With DFT (r2SCAN), we obtain for amorphous Si81La19 oxide (remark: a learned potential made the glass) a formation energy per atom of -3.066 eV atom⁻¹. With DFT (r2SCAN), we obtain for Si22.3Mg16.5Ti2.5O44N14.7 glass (remark: a learned potential made the glass) a formation energy per atom of -2.427 eV atom⁻¹. Calculations on Mg-Al-Si-Y-O glass (cation ratio Mg:Al:Si:Y = 35:31:18:16) with DFT (r2SCAN) (remark: a learned potential made the glass) yield a formation energy per atom of -3.129 eV atom⁻¹. With r²SCAN+D3, we obtain for gallium-antimony-tellurium-selenium glass (7 at.% Ga, 20 at.% Sb, 57.7 at.% Te and 15.3 at.% Se) (remark: a learned potential made the glass) a formation energy per atom of -0.077 eV atom⁻¹. Calculations on silicon-antimony-selenium glass (6 at.% Si, 23 at.% Sb and 71 at.% Se) with r²SCAN+D3 (remark: a learned potential made the glass) yield a formation energy per atom of -0.151 eV atom⁻¹. Calculations on Si32.2Y3.6O53.3N10.9 glass with DFT (r2SCAN) (remark: a learned potential made the glass) yield a formation energy per atom of -2.606 eV atom⁻¹. With DFT (r2SCAN), we obtain for Si-Al-Ti-O glass (cation ratio Si:Al:Ti = 74:17:9) (remark: a learned potential made the glass) a formation energy per atom of -2.953 eV atom⁻¹. With r²SCAN+D3, we obtain for amorphous Ge34Te56.1Se9.9 (remark: a learned potential made the glass) a formation energy per atom of 0.023 eV atom⁻¹. Calculations on amorphous Ge12Sb12Se76 with r²SCAN+D3 (remark: a learned potential made the glass) yield a formation energy per atom of -0.092 eV atom⁻¹. With DFT (r2SCAN), we obtain for Si27.5Al6.3La5.5O36.4N24.3 glass (remark: a learned potential made the glass) a formation energy per atom of -2.255 eV atom⁻¹. Calculations on Si19.7Ta11.2Al2O60.4N6.7 glass with DFT (r2SCAN) (remark: a learned potential made the glass) yield a formation energy per atom of -2.692 eV atom⁻¹. With DFT (r2SCAN), we obtain for Si26.4Y6.4Al2.9O59.1N5.1 glass (remark: a learned potential made the glass) a formation energy per atom of -2.894 eV atom⁻¹.